HfO2 in Pca21, Si on Hf's site, charge +1, spin 1/2, about C1 symmetry, nucleus: O with 3 Hf at 2.00 to 2.22 Å, 2.84 Å from the atom with the most spin
functional: HSE06
remark: the electron may be partly the host's own
¹⁷O HFC principal value A_ii (lowest in magnitude): -0.71 MHz
oxygen-17 hyperfine interaction tensor eigenvalue with the middle absolute value: -0.81 MHz
¹⁷O A-tensor eigenvalue of largest magnitude: -15.0 MHz
core contribution to the ¹⁷O Fermi contact term: 3.81 MHz

α-Al2O3 in R-3c, La on Al's site, charge +2, spin 1, about C1 symmetry, nucleus: O with 3 Al at 1.87 to 1.95 Å, 1 O at 2.12 Å and 1 La at 2.22 Å, 2.12 Å from the atom with the most spin
functional: HSE06
¹⁷O HFC principal value A_ii (lowest in magnitude): -7.49 MHz
oxygen-17 hyperfine interaction tensor eigenvalue with the middle absolute value: -7.93 MHz
¹⁷O A-tensor eigenvalue of largest magnitude: -91.5 MHz
core contribution to the ¹⁷O Fermi contact term: 23.5 MHz

α-quartz SiO2 in P3221, Al on Si's site next to C on Si's site, charge 0, spin 1/2, about C1 symmetry, nucleus: O with 1 Si at 1.66 Å, with the most spin
functional: HSE06
¹⁷O HFC principal value A_ii (lowest in magnitude): 95.2 MHz
oxygen-17 hyperfine interaction tensor eigenvalue with the middle absolute value: 96.8 MHz
¹⁷O A-tensor eigenvalue of largest magnitude: -309 MHz
core contribution to the ¹⁷O Fermi contact term: 113 MHz

HfZrO4 in Pc, interstitial O, polar orthorhombic phase, Hf and Zr in alternate (001) planes, charge -1, spin 1/2, about C1 symmetry, nucleus: O with 1 O at 2.00 Å, 2 Hf at 2.07 to 2.44 Å and 2 Zr at 2.11 to 2.87 Å, part of the defect and with the most spin
functional: HSE06
remark: this charge is never the stable one
¹⁷O HFC principal value A_ii (lowest in magnitude): 25.5 MHz
oxygen-17 hyperfine interaction tensor eigenvalue with the middle absolute value: 27.0 MHz
¹⁷O A-tensor eigenvalue of largest magnitude: -243 MHz
core contribution to the ¹⁷O Fermi contact term: 77.8 MHz

InGaZnO₄ in P2/m, H-vacancy pair (Hᵢ–Vac_Zn), Ga and Zn ordered in rows, charge 0, spin 1/2, about C1 symmetry, nucleus: O with 1 Ga at 1.94 Å and 3 In at 2.21 to 2.23 Å, 2.67 Å from the atom with the most spin
functional: HSE06
remark: this charge is never the stable one
¹⁷O HFC principal value A_ii (lowest in magnitude): 1.46 MHz
oxygen-17 hyperfine interaction tensor eigenvalue with the middle absolute value: 1.53 MHz
¹⁷O A-tensor eigenvalue of largest magnitude: -20.1 MHz
core contribution to the ¹⁷O Fermi contact term: 5.88 MHz

monoclinic ZrO2 in P21/c, La on Zr's site, charge +1, spin 1, about C1 symmetry, nucleus: O with 2 Zr at 2.05 to 2.24 Å, 1 O at 2.29 Å and 1 La at 2.36 Å, with the most spin, mean of 2 alike
functional: HSE06
remark: a lower, rearranged state exists
¹⁷O HFC principal value A_ii (lowest in magnitude): 9.71 MHz
oxygen-17 hyperfine interaction tensor eigenvalue with the middle absolute value: 10.1 MHz
¹⁷O A-tensor eigenvalue of largest magnitude: -111 MHz
core contribution to the ¹⁷O Fermi contact term: 34.6 MHz